Calculated properties

Crystal, Space group, System, Method, Remark, Result, experiment
CaZrPt6B, "P4mm, #99", "neutral missing B atom (v_B), simulation box of 36 atoms", PBEsol, -, DOS within ~0.4 eV of EF 0.305 states/eV per atom, -
MgSn5O6, "Pm, #6", "ultrathin sheet, number of layers: 1", PBE+D3(BJ), -, energy of cleavage 0.48 J m⁻², -
CuAlTe2, I-42d, "(110) surface, 4.2 Å film", HSE06, -, computed energy band gap 2.51 eV, bulk CuAlTe2 (I-42d): band gap = 2.06 eV (approximate)
Sr2ZrTiO6, "I4/m, #87", "neutral Zr-on-Sr antisite (Zr_Sr), vs. pure elements, 40 atoms/cell", MACE-MPA-0+D3(BJ) (machine-learned potential), -, E_form 1.67 eV, -
Cd4Zn4Se3Te5, "Pm, #6", -, r2SCAN, -, volume 29.4 Å3/atom, -
B1 LiCl(001) surface, -, slab thickness = 10.1 Å, HSEsol, -, CBM depth below vacuum 0.98 eV, -
ReFe3(10-10) surface, "P63/mmc, #194", slab thickness = 8.7 Å, LDA, doubtful, WF 4.65 eV, -
Sc4Al3Ru, "Im-3m, #229", -, PBE, -, θD from the mean sound velocity 462.8 K, -
TaMo3Se8, -, "Bi-for-Mo substitution (Bi_Mo) (site 2 of 3) in a sheet, 1 of 9 replaced", PBEsol, -, DOS within ~0.4 eV of EF 0.379 states/eV per atom, -
SnSi3, "P3, #143", -, PBE, -, formation energy from the elements 0.10 eV/atom, -
Mn3Ir(0001) surface, "P63/mmc, #194", slab thickness = 4.0 Å, LDA, doubtful, WF 5.38 eV, -
TiNb2MoSi8, C222, -, optB88-vdW, doubtful: it includes the strain energy of another functional's geometry, formation energy from the elements -0.32 eV/atom, -
Na2ZnGeO4, "C2/m, #12", -, SevenNet-l3i5 (machine-learned potential), -, formation energy from the elements -1.62 eV/atom, -
W2S3Se, "Pm, #6", -, HSE06@PBE, -, computed energy band gap 1.48 eV, -
Mg6AlB3S12, "Pm, #6", -, PBE, -, volume 19.2 Å3/atom, -
TaNbRu6, P4/mmm, "neutral Nb-on-Ta antisite, 32-atom cell", PBEsol, -, DOS within ~0.4 eV of EF 1.071 states/eV per atom, -
theta-Al2O3, C2/m, "(100) surface, 5.8 Å film", PBEsol+D3, doubtful: it includes the strain energy of another functional's geometry, γ_surf 1.21 J m⁻², Al2O3 (phase not stated): mean surface energy = 0.905 J/m² (face)
Mn3Fe3Si2, R3m, "Cr substituting for Mn (next to 4 Fe and 4 Mn), 16.7% Cr", PBE, doubtful, lattice parameter a 3.954 angstrom; cell parameter along the c axis 19.38 angstrom; mean dopant–neighbour distance over the 8 closest atoms 2.413 angstrom; change in cell volume per atom -0.590 %, -
Al2TeSe, R3m, "sheet, 3 layers", HSE06@PBE, -, computed energy band gap 1.72 eV, -
InBAs2(11-20) surface, "P3m1, #156", slab thickness = 5.6 Å, PBE, -, DOS within ~0.2 eV of EF 0.336 states/eV per atom, -
CaInAlO4(11-20) surface, "R3m, #160", slab thickness = 5.1 Å, PBE, doubtful: it includes the strain energy of another functional's geometry, γ_surf 0.67 J m⁻², -
InGaAlP3(11-20) surface, "P3m1, #156", slab thickness = 4.0 Å, HSE06@PBE, -, ionisation energy 6.11 eV, -
In2AlNP2, P3m1, "(11-20) surface, 7.7 Å film", PET-OMat-S (machine-learned potential), -, γ_surf 0.62 J m⁻², -
Ga2SeS, "P3m1, #156", "ultrathin sheet, number of layers: 1", PBE+D3(BJ), doubtful, ionisation energy 6.16 eV, -